First-principles data

cubic Al1 Sb1 in F-43m, intrinsic SF on (111) by DFT-r2SCAN => expansion normal to the fault 0.031 Å, step in an electron's potential energy across the fault (going towards the cation face) 0.006 eV